a learned potential run on a-Al2O3–SiO2–SrO (24.2 mol% Al2O3, 44.7 mol% SiO2, 31.1 mol% SrO) finished: density (d) = 3.082 g cm⁻³, atomic number density = 70.357 atoms/nm³, cation coordination number (average) = 4.804
r2SCAN+rVV10 run on a-In6As34Se60 (at.%) (remark: a learned potential made the glass) finished: volumetric mass density = 4.56 g cm⁻³
r2SCAN+rVV10 run on a-ZrO2-HfO2 (molar ratio 64:36) (remark: a learned potential made the glass) finished: volumetric mass density = 6.92 g cm⁻³
DFT (r2SCAN) run on a-Fe71Zr14Co9Si6 (at.%) (remark: a learned potential made the glass; some cells are partly ordered) finished: volumetric mass density = 7.40 g cm⁻³
r2SCAN+rVV10 run on a-Ge33Si34Se33 (at.%) (remark: a learned potential made the glass) finished: volumetric mass density = 3.98 g cm⁻³
r2SCAN+rVV10 run on a-Sb19S81 (at.%) (remark: a learned potential made the glass) finished: volumetric mass density = 2.99 g cm⁻³
r2SCAN+rVV10 run on a-Hf0.44Zr0.35Y0.21O1.68N0.15 (remark: a learned potential made the glass) finished: volumetric mass density = 7.24 g cm⁻³
a learned potential run on amorphous Sb11Ge8Te69.7Se11.3 finished: density (d) = 5.584 g cm⁻³, atomic number density = 28.732 atoms/nm³, average coordination = 2.631
DFT (r2SCAN) run on amorphous Ni44Pt31P25 (remark: a learned potential made the glass) finished: volumetric mass density = 12.1 g cm⁻³
r2SCAN+rVV10 run on a-In14Ag9As5Se72 (at.%) (remark: a learned potential made the glass) finished: volumetric mass density = 5.26 g cm⁻³
r2SCAN+rVV10 run on a-Si0.95Zr0.05O1.38N0.41 (remark: a learned potential made the glass) finished: volumetric mass density = 2.69 g cm⁻³
r2SCAN+rVV10 run on a-As39Se21S40 (at.%) (remark: a learned potential made the glass) finished: mass per unit volume = 3.551 g cm⁻³, elastic modulus = 15.051 GPa, mean coordination number ⟨r⟩ = 2.390, average bond length = 2.328 Å, formation energy = -0.060 eV per atom